Sc$_{2}$AsTe (space group R$\bar{3}$m), uniaxial [11$\bar{2}$0] strain of +3%; r2SCAN; cell volume per atom: 23.3 Å³ per atom
CdSnTe2 (space group P4/mmm), on the lattice of PbSnTe2; LAK; DOS within ~0.2 eV of E$_{F}$: 0.215 states/eV per atom; average electron speed at the Fermi level: 6.012 10⁵ m/s
PdCaO$_{3}$ (space group P6$_{3}$/mmc), at a pressure of 4 GPa; HSE06; volume strain ε$_{V}$: -3.619 %
ZrNa$_{2}$F$_{6}$ (space group P$\bar{3}$1m); MS-B86bl; heat of formation: -3.26 eV atom⁻¹
P$_{3}$AsS$_{6}$ (space group P2$_{1}$/m); rev-vdW-DF2; d$_{avg}$ (P site to first-shell neighbours): 2.467 Å
Be$_{7}$CdS$_{5}$Se$_{3}$ (space group P3m1); r2SCAN+rVV10; computed energy band gap: 2.22 eV
alpha-TeO2 (space group P41212), +1% biaxial strain in the (001) plane; r2SCAN; CBM effective mass: 0.98 m₀
C$_{2}$N$_{2}$O$_{6}$S$_{2}$ (space group C2/c); r2SCAN+D3(BJ); frequency of the lowest Γ-point optical mode (negative values denote imaginary frequencies): 47.41 cm⁻¹
thortveitite (Sc$_{2}$Si$_{2}$O$_{7}$) (space group C2/m), at a pressure of 10 GPa; r2SCANh; computed energy band gap: 6.24 eV
URhSi5 (space group P4/mmm); PET-OMat-S (machine-learned potential) (remark: without LO-TO splitting); ω$_{max}$(Γ): 332 cm⁻¹
Zn$_{2}$HgMgTe$_{4}$ (space group Ama2); r2SCAN-L (remark: doubtful: it includes the strain energy of another functional's geometry); E − E(I$\bar{4}$2m ordering): 3.511 meV atom⁻¹
Mg$_{2}$PbSnSe$_{2}$Te$_{2}$ (space group P3m1), -3% (0001) biaxial strain; SCAN; CBM effective mass: 0.42 m₀